Computed values

clean InN (11-20), reaction H2O(g) → OH* + H* (dissociative adsorption; OH goes to the In atom and H to the N atom) at two bonded surface atoms (bare In and bare N), surface supercell of 1.40 nm² by r²SCAN+rVV10 (remark: this method missed its lab check on barriers; a higher saddle may lie on the way) → barrier height referenced to the adsorbed state 0.93 eV, saddle-point energy relative to the separated reactants -0.51 eV, reverse activation barrier E_a(rev) 1.12 eV
clean AlSb (110), reaction Sb(CH3)3(g) → Sb(CH3)2* + CH3* (dissociative adsorption; Sb(CH3)2 goes to the Sb atom and CH3 to the Al atom) at two bonded surface atoms (bare Al and bare Sb), surface supercell of 1.61 nm² by r²SCAN+rVV10 (remark: this method missed its lab check on barriers; a higher saddle may lie on the way) → barrier height referenced to the adsorbed state 1.72 eV, saddle-point energy relative to the separated reactants 0.51 eV, reverse activation barrier E_a(rev) 2.18 eV
bare Ge(100), with buckled dimers (p(2×2)), reaction SiCl4 → SiCl3* + Cl* (dissociative adsorption), 1.28 nm² cell by RPBE//r²SCAN+rVV10 (remark: r2SCAN+rVV10 missed its lab check on barriers) → barrier height referenced to the adsorbed state 0.61 eV, saddle-point energy relative to the separated reactants 0.93 eV, reverse activation barrier E_a(rev) 1.49 eV, overall reaction barrier, maximum energy rise from any state to a subsequent state 0.93 eV
Si(111) surface with each topmost Si atom capped by a single OH, etch step (*Si)3Si(OH) + H2O(g) + H2O(g) → (*Si)2Si(OH)2 + *SiH + H2O(g) (H2O breaking the Si-Si back bond, with a second H2O as the proton's relay), in-plane cell area of 1.15 nm² by RPBE//r²SCAN+rVV10 (remark: r2SCAN+rVV10 missed its lab check on barriers; a barrierless path may exist; a higher saddle may lie on the way; the saddle covers only a later part of the step) → E_act (adsorbed reactants → TS) 2.84 eV, relative TS energy (separated reactants = 0) 2.06 eV
α-cristobalite SiO2(101) surface with 4.9 single silanol groups/nm², reaction O-BCl2* + H2 → O-BHCl* + HCl (co-reactant's ligand exchange; following O-H* + BCl3 → O-BCl2* + HCl; the grafted B is bonded to one O of the surface), simulation cell of area 1.63 nm² by rev-vdW-DF2//r²SCAN+rVV10 (remark: r2SCAN+rVV10 missed its lab check on barriers) → E_act (adsorbed reactants → TS) 1.58 eV, relative energy of the TS (separated reactants = 0) 1.49 eV, E_a,rev (from adsorbed products) 1.21 eV, overall kinetic barrier (largest E_later − E_earlier over all pairs of states, counting desorption) 1.58 eV
amorphous WO3, reaction W-O + H2S → W-SH + H-O of one molecule with one W-O bond, at one 1.7 Å bond picked for a low product, with the attacked W bonded to 4 O, and the leaving O to 1 W by rev-vdW-DF2 on r²SCAN+rVV10 geometries (remark: barely checked against measurements; a learned potential made the glass; other bonds change too; its cells are open ones, with large voids; probably about 0.2 eV too low, to judge by coupled cluster on molecules; the search is unsure in glasses with a metal; the attacked bond doesn't fully break) → E_a (from the molecule's lowest state next to the bond) 0.70 eV
surface-fluorinated monoclinic HfO2(-111) (F coverage: 18.3 atoms/nm²), ligand transfer F* + Htfac → tfac* + HF (tfac = trifluoroacetylacetonate), which hands tfac to a top Hf atom (originally bonded to 5 F and 3 O), cell area 1.31 nm² by ωB97M-V//r²SCAN+rVV10 (remark: r2SCAN+rVV10 missed its lab check on barriers; the barrier may be largely the molecule's release from another site; the starting site has a lower form; the surface is metastable, as it has a lower form) → E(TS) − E(adsorbed state) 1.54 eV, transition-state energy vs. reactants at infinite separation 0.39 eV, E_a,rev (from the adsorbed products) 0.04 eV
anatase TiO2(001) without adsorbates, etch step *TiCl3 + HCl(g) → *TiCl3-Cl + H (on 1 Cl) (HCl splitting its H-Cl bond; once the site has reacted with 3 HCl), cell area 1.28 nm² by HSE06-D3(BJ)//r²SCAN+rVV10 (remark: not checked against measurements; a barrierless path may exist; a higher saddle may lie on the way; the saddle covers only a later part of the step; the surface is metastable, as it has a lower form) → E(TS) − E(adsorbed state) 0.11 eV, transition-state energy vs. reactants at infinite separation -0.43 eV, overall activation energy, taken as the largest climb from any state to a later one 0.11 eV
(2×1) phase of H-capped Si(001), reaction GaCH3(g) + H* → GaH(CH3)* (insertion in a surface bond) at a surface Ge atom next to Ge, simulation cell of area 2.36 nm² by RPBE//r²SCAN+rVV10 (remark: not checked against measurements) → E_act (adsorbed reactants → TS) 0.81 eV, relative energy of the TS (separated reactants = 0) 0.78 eV, reverse activation barrier E_a,r 1.63 eV
(100) surface of β-ZrF4 with one ZrF4 unit added, ligand transfer F* + TiCl4 → Cl* + TiFCl3, which hands Cl to the added Zr atom (originally bonded to 6 F; already with 1 Cl in place of as many F), cell area 1.54 nm² by r²SCAN+rVV10 (remark: this method missed its lab check on barriers; a higher saddle may lie on the way; a lower path may exist; the saddle may be that of another motion) → E(TS) − E(adsorbed state) 0.24 eV, transition-state energy vs. reactants at infinite separation -0.91 eV, reverse barrier (from the adsorbed state) 0.07 eV, overall barrier height with desorption, max(E_j − E_i) for state j after state i 1.22 eV
β-Si3N4(0001) functionalized with 6.0 NH2 and 6.0 NH per square nanometer, reaction N-H* + B(NMe2)3 → N-B(NMe2)2* + HNMe2 (first ligand exchange), simulation cell of area 1.50 nm² by rev-vdW-DF2//r²SCAN+rVV10 (remark: r2SCAN+rVV10 missed its lab check on barriers) → E_act (adsorbed reactants → TS) 2.10 eV, relative energy of the TS (separated reactants = 0) 1.40 eV, E_a,rev (from adsorbed products) 1.69 eV, overall kinetic barrier (largest E_later − E_earlier over all pairs of states, counting desorption) 2.10 eV
hydroxylated rutile-SnO2(110) carrying 4.7 terminal OH nm⁻² and 4.7 bridging OH nm⁻², reaction O-H* + O-ZnEt* → (O)2Zn* + C2H6 (later ligand exchange; following O-H* + ZnEt2 → O-ZnEt* + C2H6; the grafted Zn is bonded to one O and one OH of the surface), surface supercell of 1.29 nm² by RPBE//r²SCAN+rVV10 (remark: r2SCAN+rVV10 missed its lab check on barriers; sensitive to the slab's thickness) → E_act 1.13 eV, activation energy of the reverse reaction starting from the adsorbed products 0.84 eV
unterminated a-Al2O3 slab, etch step CHF3(g) → CF2 (near the surface, with no covalent bond to it) + F (on 1 Al) + H (on 1 O) (CHF3 breaking its C-F bond), in-plane cell area of 1.11 nm² by rev-vdW-DF2//r²SCAN+rVV10 (remark: not checked against measurements; one patch of a glass that a learned potential made; other bonds change too) → E_act (adsorbed reactants → TS) 0.51 eV, relative TS energy (separated reactants = 0) -0.01 eV, backward barrier 0.23 eV
diamond(100)-(2×1), with one H on each dimer atom, etch step (*C)2(*CH)CH + H(g) → (*C)2CH2 + *CH• (H• breaking the C-C dimer bond), 1.01 nm² cell by r²SCAN+rVV10 (remark: this method missed its lab check on barriers; semilocal DFT tends to lower or remove radicals' barriers) → E(TS) − E(adsorbed state) 1.45 eV, transition-state energy vs. reactants at infinite separation 1.36 eV, barrier height for the reverse reaction 2.21 eV, overall activation energy, taken as the largest climb from any state to a later one 1.45 eV
otherwise H-covered 4H-SiC(0001) with bilayer steps, reaction SiH2Cl* + H* → SiH2* + HCl(g) (elimination from an adsorbed fragment; the group's Cl leaves with the other site's H, and its Si atom bonds to that site) at an atom of a step's edge and a top atom bonded to it (C-SiH2Cl and Si-H), 2.62 nm² cell by RPBE//r²SCAN+rVV10 (remark: not checked against measurements; the reference surface relaxed to a lower form) → E_act 2.46 eV
ZnO(0001) (wurtzite, hydroxylated, 5.6 bridging OH per nm²), reaction O-H* + BCl3 → O-BCl2* + HCl (first ligand exchange), simulation cell of area 1.08 nm² by rev-vdW-DF2//r²SCAN+rVV10 (remark: r2SCAN+rVV10 missed its lab check on barriers; a barrierless path may exist; a higher saddle may lie on the way; other bonds change too; the polar slab has an unscreened field; the saddle may be that of another motion) → activation barrier from an intermediate 1.56 eV, relative energy of the TS (separated reactants = 0) -1.75 eV, activation energy of the back reaction from an intermediate 1.23 eV, overall kinetic barrier (largest E_later − E_earlier over all pairs of states, counting desorption) 1.97 eV
clean (111) surface of Rh, reaction OMe* → H2C=O* + H* (ligand's decomposition on a metal; following MeOH → OMe* + H), surface supercell of 0.99 nm² by RPBE//r²SCAN+rVV10 (remark: its electronic state is in doubt; r2SCAN+rVV10's magnetism here may be an artefact) → E_act 0.70 eV, reverse activation barrier E_a(rev) 0.65 eV
glassy La2Si2O7, reaction La-O + H2 → La-H + H-O of one molecule with one La-O bond, at the bond with the lowest TS energy found by r²SCAN on r²SCAN+rVV10 geometries (remark: barely checked against measurements; a learned potential made the glass; probably about 0.2 eV too low, to judge by coupled cluster on molecules; the search is unsure in glasses with a metal; the attacked bond doesn't fully break; includes the molecule's move from another atom, where it may react more easily) → E_a (from the molecule's lowest state next to the bond) 0.34 eV
a-Si:H with 10 at.% H (H12Si108 model), reaction Si-H + H2S → Si-SH + H2 of one molecule with one Si-H bond, at the bond with the lowest TS energy found by PBE0-D3(BJ) on r²SCAN+rVV10 geometries (remark: barely checked against measurements; a learned potential made the glass; probably about 0.2 eV too low, to judge by coupled cluster on molecules; a higher saddle may lie on the way; the gap nearly closes, so one determinant may be unreliable; includes the molecule's move from another atom, where it may react more easily) → E_a (from the molecule's lowest state next to the bond) 1.22 eV
MgF2(110), ligand transfer F* + AlCl(CH3)2 → CH3* + AlFCl(CH3), which hands CH3 to a top Mg atom (originally bonded to 5 F), 1.58 nm² cell by ωB97M-V//r²SCAN+rVV10 (remark: r2SCAN+rVV10 missed its lab check on barriers; a higher saddle may lie on the way; a lower path may exist; the barrier may be largely the molecule's release from another site; the saddle may be that of another motion) → E(TS) − E(adsorbed state) 1.56 eV, transition-state energy vs. reactants at infinite separation -0.36 eV, E_a,rev (from the adsorbed products) 0.33 eV
LaCl3(10-10) surface, ligand transfer Cl* + HI → I* + HCl, which hands I to a top La atom (originally bonded to 8 Cl), cell area 1.96 nm² by rev-vdW-DF2//r²SCAN+rVV10 (remark: r2SCAN+rVV10 missed its lab check on barriers; a lower path may exist; the saddle covers only part of the step; the saddle may be that of another motion) → E(TS) − E(adsorbed state) 0.70 eV, transition-state energy vs. reactants at infinite separation 0.30 eV, E_a,rev (from the adsorbed products) 0.43 eV, overall barrier height with desorption, max(E_j − E_i) for state j after state i 0.70 eV